First-principles data

- amorphous SiBCN with 8% H (modelled as Si28B24N54C8H10), one Ar atom, at one cell's bottleneck, in a ring of 8 Si, 3 B and 11 N atoms, centred 1.98 Å from the nearest atom of the undisturbed glass, closest contact Ar to H 2.27 Å: r2SCAN on r2SCAN+rVV10 geometries (remark: not checked against measurements; the glass is a bond-switching model) activation energy of permeability (peak of the lowest-barrier path across the glass, gas-phase reference) 1.76 eV
- monoclinic GaInO4Zn (space group P2/m), complex of an O self-interstitial and an interstitial H atom (O_i–H_i), no cation disorder, lowest-energy defect geometry at each charge: HSE (remark: not checked against measurements) algebraically smallest eigenvalue of Pij, the elastic dipole tensor, in the -1 charge state with EF at the valence-band edge (positive if the crystal expands) 10.0 eV, intermediate principal value of the elastic dipole tensor (positive = expansive) for charge state -1, Fermi level at the VBM 17.6 eV, P1 in the -1 charge state for EF = Ev (elastic dipole principal values ordered P1 ≥ P2 ≥ P3, positive for dilatation of the crystal) 20.1 eV
- thermal ALD of Al3Sc on Al/Sc-terminated Al3Sc(111) from Sc(Me-amd)Cp2, then Al(CH3)2Cl, then H2, doses: 10 Pa for 2 s then 100 Pa for 10 s then 100 Pa for 10 s, with 5 s purges, Me-amd: N,N'-dimethylacetamidinate: a mean-field microkinetic model on RPBE//rev-vdW-DF2 (worse than guessing on published processes) (remark: this model missed its lab check; the model has no sink for the precursor's carbon, so any that stays limits growth; saturation is unsure, as dense layers rebuild the surface; etching, with solid C favoured; that may be false, as this functional puts deposition too far uphill; the amount may depend on the film's assumed reach; the co-reactant alone keeps depositing its own metal; etching may be this functional's error) net growth per cycle (GPC) of Al at 300 °C -11 atoms/nm², net growth per cycle (GPC) of Sc at 300 °C -3.8 atoms/nm², net growth per cycle (GPC) of Al at 400 °C -11 atoms/nm², net growth per cycle (GPC) of Sc at 400 °C -3.8 atoms/nm²
- fluorinated monoclinic HfO2(-111), with 18.3 F per nm², surface Hf atom (bonded to 5 F and O, and to N of the adsorbate; 0.1 Å below the adsorbate-free surface's top heavy atom) beside intact adsorbed SiMe3(NMe2), coverage 0.76 per nm²: HSE06 ΔSCF on r2SCAN+rVV10 geometries (remark: its lab check passed, but had no case like this; the surface is metastable, as it has a lower form; a bond of the surface opens; less sure for a transition metal in a compound) Hf 4f7/2 BE shift from the substrate signal 1.20 eV
- 10-cation-layer free-standing (11-20) slab of hexagonal wurtzite GaN (P63mc), HF uptake: 3 per 29 Å² per face: LDA on r2SCAN+rVV10 geometries (remark: not checked against measurements; some molecules are loosely bound and turn easily; sensitive to the arrangement of H) vacuum-level difference ΔE_vac between the two sides (absolute value) 1.28 eV
- reaction As(NH2)3(g) + e⁻ → As(NH2)2⁺(g) + NH2⁻(g) + e⁻: ωB97M-V//ωB97X-D3(BJ) (remark: not checked against measurements) 0 K thermochemical threshold energy 8.64 eV
- Ge(100)-2×1 with each dimer capped by one OH and one H and all OH aligned along one side of the row, etch step (*Ge)2(*GeH)Ge(OH) + HCl(g) → (*Ge)2(*GeH)GeCl + H2O(g) (HCl replacing OH), at the Ge that starts bonded to O at 1.80, Ge at 2.44, Ge at 2.45 and Ge at 2.52 Å, whose 1.80 Å bond breaks, 1.28 nm² cell: r2SCAN+rVV10 (remark: this method missed its lab check on barriers; a higher saddle may lie on the way; the saddle covers only a later part of the step; the saddle covers only part of the step) Ea,rev (from adsorbed products) 0.62 eV
- atomic H adsorbed on Al/Ni-terminated NiAl(110) precovered with 8.5 CH3 per nm², 0.94 nm² cell: optB88-vdW//rev-vdW-DF2 (remark: the same calculation in rev-vdW-DF2 missed its lab check on clean surfaces) formation energy with H2(g) as the reference state -0.17 eV, ΔΔE_ads vs. clean surface (positive = weaker binding) 0.08 eV